formula & space group & method & V/N [A^3/atom] \\
\hline
orthorhombic sodium bismuth antimonide Na$_{2}$BiSb & P2$_{1}$2$_{1}$2$_{1}$ & r²SCAN+rVV10 & 31 \\